* NbAu in P4/mmm: DFT-PBEsol elastic Debye temperature 283.4 K
* GeSc$_{2}$S$_{4}$ in Cmme: PET-OMAD-S (machine-learned potential) elastic Debye temperature 439.1 K
* NiAuSn8 in C222: DFT-PBEsol elastic Debye temperature 203.1 K
* Hg$_{2}$Zn$_{5}$S$_{7}$ in R3m: DFT (r2SCAN) elastic Debye temperature 269.0 K
* HgSnGePAs in Pm: DFT (r2SCAN) elastic Debye temperature 212.5 K
* Ag$_{2}$MgSnSTe$_{3}$ in Cc, using the Ag$_{2}$CdSnSTe$_{3}$ cell parameters: DFT (r2SCAN) elastic Debye temperature 171.7 K
* AmCl$_{2}$ in P2$_{1}$/c: DFT (r2SCAN) elastic Debye temperature 149.9 K
* WZnAl2 in Pmm2: PET-OMAD-S (machine-learned potential) elastic Debye temperature 392.8 K
* Ge4SSeTe2 in R3m, R3m order with 30% unlike pairs: PET-MAD-S 1.6 (machine-learned potential) elastic Debye temperature 226.8 K
* Pt$_{2}$CuZn in I4/mmm: DFT (r2SCAN) elastic Debye temperature 277.9 K
* Pd5Al in Pmmn: DFT (r2SCAN) elastic Debye temperature 271.9 K
* Rb$_{4}$CdAs$_{2}$ in R$\bar{3}$m: DFT (r2SCAN) elastic Debye temperature 132.3 K